AuSi (space group Pnma, No. 62) was studied in r²SCAN, where its crystal density equals 9.922 g/cm^3, its ⟨dNN⟩ equals 2.450 Å, its unit cell dimension a equals 7.318 Å, its lattice parameter b equals 3.910 Å, its c equals 5.265 Å and its mean distance between the silicon site and the 8 closest atoms equals 2.844 Å.
Nb2CuC (space group R-3m) was studied in r²SCAN, where its crystal density equals 7.816 g/cm^3, its ⟨dNN⟩ equals 2.318 Å, its unit cell dimension a equals 3.129 Å, its c equals 19.64 Å and its mean distance between the copper site and the 12 closest atoms equals 2.933 Å.
AgCuO2 (space group Pmna) was studied in PBEsol, where its crystal density equals 6.858 g/cm^3, its ⟨dNN⟩ equals 1.962 Å, its unit cell dimension a equals 5.183 Å and its d_min(Ag–any atom) equals 2.164 Å.
Ag2CsNaSe2 (space group P-3m1, No. 164) was studied in HSE06, where its crystal density equals 5.385 g/cm^3, its ⟨dNN⟩ equals 2.910 Å, its unit cell dimension a equals 4.579 Å, its c equals 8.994 Å and its mean distance between the cesium site and the 12 closest atoms equals 3.818 Å.
Within PBEsol, AsLaNi2Sb (space group Cmcm, No. 63) is found to have a crystal density of 8.203 g/cm^3, a ⟨dNN⟩ of 2.539 Å, a unit cell dimension a of 6.083 Å, a lattice parameter b of 10.15 Å, a c of 5.941 Å and a mean distance between the nickel site and the 8 closest atoms of 2.681 Å.
Al2Ga2GeSb2Te (space group C2, No. 5) was studied in HSE06, where its crystal density equals 4.720 g/cm^3, its ⟨dNN⟩ equals 2.542 Å, its unit cell dimension a equals 13.56 Å, its lattice parameter b equals 6.073 Å, its c equals 6.074 Å and its lattice parameter β (conventional cell) equals 116.3 deg.
Within r²SCAN, RbLiO6 (space group C2/m) is found to have a crystal density of 2.795 g/cm^3, a ⟨dNN⟩ of 1.583 Å, a unit cell dimension a of 6.214 Å, a lattice parameter b of 5.501 Å, a c of 6.567 Å and a lattice parameter β (conventional cell) of 94.28 deg.
TaTi2W2 (space group I4/mmm, No. 139) was studied in r²SCAN, where its crystal density equals 12.85 g/cm^3, its ⟨dNN⟩ equals 2.723 Å, its unit cell dimension a equals 3.224 Å, its c equals 16.02 Å and its mean distance between the titanium site and the 8 closest atoms equals 2.818 Å.